With DFT-r2SCAN, we obtain for Ca2LaSiN [P4/mmm] a minimum Ca–N interatomic distance of 2.40 Å, a minimum La–N interatomic distance of 2.50 Å and a minimum La–Si interatomic distance of 3.39 Å.
Calculations on KFeSe2 [C2/c] with DFT-HSE06 yield a calculated Eg (direct) of 2.20 eV.
Calculations on Pr3Co3Ga [Cmcm] with DFT-r2SCAN yield an average Pr Bader charge of 1.13 e, an average Co Bader charge of -0.90 e and an average Ga Bader charge of -0.69 e.
Calculations on La4RhZn [F-43m] with DFT-r2SCAN yield a Vzz(Rh) of 10.4 ×10²¹ V/m², an EFG asymmetry parameter η at the Rh site of 0.00, a Vzz(Zn) of 0.40 ×10²¹ V/m², an EFG asymmetry parameter η at the Zn site of 0.00, an abs(CQ) for Zn of 1.17 MHz and a highest NQR transition frequency for Zn of 0.352 MHz.